HSE06-D3(BJ)//r²SCAN+rVV10 with a CCSD(T) cluster correction predicts that the etch step (*O)3Si(CH3) + H2O(g) → (*O)2Si(CH3)(OH) + *OH (H2O breaking the Si-O back bond) on hydroxylated α-cristobalite SiO₂(101) (4.9 OH/nm², single silanols) (simulation box with 1.63 nm² in-plane area) (remark: not checked against measurements) has an adsorption energy ΔE_ads of the unreacted species (more negative = more strongly bound) of -0.55 eV and an E_rxn (product minus isolated reactants) of 0.07 eV.
RPBE//r²SCAN+rVV10 gives the etch step (*Si)3Si• + CCl4(g) → (*Si)3SiCl + CCl3(g) (the dangling bond taking Cl from CCl4) on H-terminated Si(111) (one H per surface Si atom) (simulation box with 1.15 nm² in-plane area) (remark: not checked against measurements) an adsorption energy ΔE_ads of the unreacted species (more negative = more strongly bound) of 0.24 eV, a reaction energy from separated reactants to separated products of -1.28 eV, an energy of the adsorbed products relative to the separated reactants of -1.10 eV and a desorption energy E_des of the volatile product of -0.18 eV.
ωB97M-V//r²SCAN+rVV10 predicts that the reaction N-H* + Ti(OiPr)4 → N-Ti(OiPr)3* + iPrOH (first ligand exchange) on (0001) surface of β-Si₃N₄ covered by 6.0 NH₂ and 6.0 NH per nm² (slab model with a 1.50 nm² lateral cell) (remark: not checked against measurements) has an E_ads of the unreacted molecule (negative = bound) of -1.15 eV, a reaction energy from separated reactants to separated products of -0.05 eV, an E(separated products, best site found) − E(separated reactants) of -0.16 eV, a reaction energy ΔE, separated reactants → adsorbed products (before desorption) of -0.65 eV and a desorption energy E_des (gaseous product) of 0.60 eV.
r²SCAN+rVV10 predicts that the etch step (*Ge)2(*GeH)Si(OH) + HCl(g) → (*Ge)2(*GeH)SiCl + H2O(g) (HCl replacing OH) on Si0.5Ge0.5(100), with OH on each dimer's Si and H on its Ge, on alternate sides of the row (at the Si that starts bonded to O at 1.66, Ge at 2.39, Ge at 2.39 and Ge at 2.46 Å, whose 1.66 Å bond breaks, 1.22 nm² cell) (remark: not checked against measurements; one random arrangement of the alloy) has an adsorption energy ΔE_ads of the unreacted species (more negative = more strongly bound) of -0.46 eV, a reaction energy from separated reactants to separated products of -0.20 eV, an energy of the adsorbed products relative to the separated reactants of -0.65 eV and a desorption energy E_des of the volatile product of 0.44 eV.
HSE06-D3(BJ)//r²SCAN+rVV10 gives the reaction O-H* + SiCl4 → O-SiCl3* + HCl (first ligand exchange) on amorphous InGaZnO₄ with 6.9 × 10¹⁴ OH groups/cm² (simulation box cross-sectional area: 1.16 nm2) (remark: not checked against measurements; one patch of a glass that a learned potential made) a binding energy of the reactant to the surface (negative if bound) of -1.22 eV, a reaction energy from separated reactants to separated products of -1.05 eV, a ΔE (separated reactants → adsorbed products, before desorption) of -1.37 eV and a desorption energy of the gaseous byproduct of 0.32 eV.
HSE06-D3(BJ)//r²SCAN+rVV10 predicts that the reaction PH2C(CH3)3(g) → PHC(CH3)3* + H* (dissociative adsorption) at two bonded surface atoms (bare Ge and bare Ge) on otherwise H-covered Ge(110) (1.36 nm² cell) (remark: not checked against measurements) has an E_ads of the unreacted molecule (negative = bound) of -1.57 eV and an energy change on going from the separated reactants to the product of -1.56 eV.
r²SCAN+rVV10 gives the etch step CF3I(g) → CF3 (on 2 Mg and 1 O) + I (on 2 Mg) (CF3I breaking its C-I bond) on pristine MgO(100) (simulation box with 1.41 nm² in-plane area) (remark: not checked against measurements) an adsorption energy ΔE_ads of the unreacted species (more negative = more strongly bound) of -0.45 eV and an E_rxn (product minus isolated reactants) of -1.66 eV.
HSE06-D3(BJ)//r²SCAN+rVV10 gives the reaction SiCl2(g) + H* → SiHCl2* (insertion in a surface bond) at a surface C atom on H-covered 4H-SiC(0001̄) (slab model with a 0.98 nm² lateral cell) (remark: not checked against measurements) an E_ads of the unreacted molecule (negative = bound) of -0.53 eV and an energy change on going from the separated reactants to the product of -2.25 eV.
ωB97M-V//r²SCAN+rVV10 gives the reaction H2(g) + Cl* → H* + HCl(g) (exchange with a surface group; the molecule's H atom bonds to the surface group's Cl atom, and the rest of the molecule stays on the surface) at a surface Ga atom on otherwise unpassivated GaN(112̄0) surface (neighbouring N capped by H, 1.14 nm² simulation cell) (remark: not checked against measurements) an E_ads of the unreacted molecule (negative = bound) of -0.21 eV, a reaction energy from separated reactants to separated products of 1.16 eV, a reaction energy ΔE, separated reactants → adsorbed products (before desorption) of 0.57 eV and a desorption energy E_des (gaseous product) of 0.59 eV.
RPBE//r²SCAN+rVV10 gives the ligand transfer F* + Hacac → acac* + HF, which hands acac to a top Y atom (originally bonded to 8 F) on YF₃ (010) surface (periodic surface cell, 1.66 nm² in area) (remark: not checked against measurements) an adsorption energy E_ads prior to reaction, with negative values for exothermic adsorption of 0.12 eV, a reaction energy from the separated reactants to the separated products of 0.78 eV, a reaction energy before product desorption, relative to the separated reactants of 0.36 eV and a desorption energy of the product molecule of 0.42 eV.
RPBE//r²SCAN+rVV10 predicts that the reaction O-H* + Sn(NMe2)4 → O-Sn(NMe2)3* + HNMe2 (first ligand exchange) on hydroxylated bixbyite In₂O₃(111) with 3.4 bridging OH/nm² (slab model with a 1.78 nm² lateral cell) (remark: not checked against measurements) has an E_ads of the unreacted molecule (negative = bound) of 1.04 eV, a reaction energy from separated reactants to separated products of -0.07 eV, a reaction energy ΔE, separated reactants → adsorbed products (before desorption) of 0.58 eV and a desorption energy E_des (gaseous product) of -0.64 eV.
rev-vdW-DF2//r²SCAN+rVV10 predicts that the ligand transfer F* + AlCl(CH3)2 → Cl* + AlF(CH3)2, which hands Cl to a top Hf atom (originally bonded to 6 F) on HfF₄ (100) surface (periodic surface cell, 1.52 nm² in area) (remark: not checked against measurements) has an adsorption energy E_ads prior to reaction, with negative values for exothermic adsorption of -1.45 eV, a reaction energy from the separated reactants to the separated products of 0.01 eV, a reaction energy before product desorption, relative to the separated reactants of -1.43 eV and a desorption energy of the product molecule of 1.44 eV.
rev-vdW-DF2//r²SCAN+rVV10 gives the ligand transfer F* + B(CH3)3 → CH3* + BF(CH3)2, which hands CH3 to a top Hf atom (originally bonded to 5 F and 3 O) on F-terminated m-HfO₂(1̄11) (18.3 F nm⁻²) (periodic surface cell, 1.31 nm² in area) (remark: not checked against measurements; the starting site has a lower form; the surface is metastable, as it has a lower form) an adsorption energy E_ads prior to reaction, with negative values for exothermic adsorption of -0.31 eV, a reaction energy from the separated reactants to the separated products of 0.75 eV, a reaction energy before product desorption, relative to the separated reactants of 0.74 eV and a desorption energy of the product molecule of 0.01 eV.
r²SCAN+rVV10 predicts that the reaction NH3(g) → NH2* + H* (dissociative adsorption; NH2 goes to the Ga atom and H to the N atom) at two bonded surface atoms (bare Ga and bare N) on clean (101̄0)-oriented GaN with a lone aluminum atom in the closest of the like top-layer sites not bonded to the reaction site (slab model with a 1.32 nm² lateral cell) (remark: not checked against measurements; the adsorbed state is at another site) has an E_ads of the unreacted molecule (negative = bound) of -2.02 eV.
r²SCAN+rVV10 predicts that the etch step CH3Cl(g) → CH3 (on 3 Re) + Cl (on 3 Re) (CH3Cl breaking its C-Cl bond) on bare Re(0001) surface (periodic surface cell, 1.05 nm² in area) (remark: not checked against measurements) has an adsorption energy E_ads prior to reaction, with negative values for exothermic adsorption of -0.72 eV and an energy change from the separated reactants to the product of -3.11 eV.
ωB97M-V//r²SCAN+rVV10 gives the reaction AsH3(g) + CH3* → AsH2* + CH4(g) (exchange with a surface group; the molecule's H atom bonds to the surface group's C atom, and the rest of the molecule stays on the surface) at a surface Al atom on otherwise unpassivated AlAs(110) surface (neighbouring As capped by H, 1.36 nm² simulation cell) (remark: not checked against measurements) an E_ads of the unreacted molecule (negative = bound) of -0.94 eV, a reaction energy from separated reactants to separated products of -0.36 eV, a reaction energy ΔE, separated reactants → adsorbed products (before desorption) of -0.69 eV and a desorption energy E_des (gaseous product) of 0.33 eV.
rev-vdW-DF2//r²SCAN+rVV10 gives the reaction SiMe3(NMe2) → SiMe3* + NMe2* (dissociative adsorption) on bare β-Ga2O3(010) (1.37 nm² cell) (remark: not checked against measurements) an E_ads of the unreacted molecule (negative = bound) of -1.76 eV and an energy change on going from the separated reactants to the product of -3.01 eV.
RPBE//r²SCAN+rVV10 gives the reaction NH2* + aniline → NHPh* + NH3 (surface group's replacement) on AlN(10-10), with one NH2 on each top Al and one H on each top N (0.93 nm² cell) (remark: not checked against measurements) a binding energy of the reactant to the surface (negative if bound) of 0.17 eV, a reaction energy from separated reactants to separated products of 0.38 eV, a reaction energy at the best site found, after byproduct desorption and relative to the separated reactants of 0.28 eV and a ΔE (separated reactants → adsorbed products, before desorption) of 2.35 eV.
ωB97M-V//r²SCAN+rVV10 gives the reaction PH3(g) → PH2* + H* (dissociative adsorption; PH2 goes to the Ga atom and H to the As atom) at two top atoms that surface each other across a trough (bare Ga and bare As) on bare GaAs(110) surface (slab model with a 1.35 nm² lateral cell) (remark: not checked against measurements) an E_ads of the unreacted molecule (negative = bound) of -0.78 eV and an energy change on going from the separated reactants to the product of -0.23 eV.
r²SCAN+rVV10 gives the etch step CHF3(g) → CHF2 (on 1 O and 1 Ti) + F (on 1 Ti) (CHF3 breaking its C-F bond) on bare anatase TiO2(101) (1.16 nm² cell) (remark: not checked against measurements) an adsorption energy E_ads prior to reaction, with negative values for exothermic adsorption of -0.52 eV and an energy change from the separated reactants to the product of -1.32 eV.
RPBE//r²SCAN+rVV10 gives the etch step HBr(g) → Br (on 3 W) + H (on 3 W) (HBr breaking its H-Br bond) on bare W(110) surface (periodic surface cell, 1.13 nm² in area) (remark: not checked against measurements) an adsorption energy E_ads prior to reaction, with negative values for exothermic adsorption of 0.02 eV and an energy change from the separated reactants to the product of -2.28 eV.
HSE06-D3(BJ)//r²SCAN+rVV10 predicts that the etch step HBr(g) → Br (on 1 Al) + H (on 1 O) (HBr splitting its H-Br bond, starting over Al and O) on unterminated a-Al₂O₃ slab (simulation box with 1.11 nm² in-plane area) (remark: not checked against measurements; one patch of a glass that a learned potential made) has an adsorption energy ΔE_ads of the unreacted species (more negative = more strongly bound) of -0.63 eV and an E_rxn (product minus isolated reactants) of -2.44 eV.